Computed values

## bixbyite In2O3 (Ia-3), Mo on In's site, charge +2, spin 1/2, on the In site with 6 O at a mean 2.19 Å, about C2 symmetry, nucleus: Mo with 6 O at 1.87 to 2.19 Å, part of the defect and with the most spin
HSE06 hybrid DFT results
remark: not checked against measurements
quadrupole coupling eQVzz/h of ⁹⁵Mo: -3.39 MHz
field-gradient asymmetry η: 0.27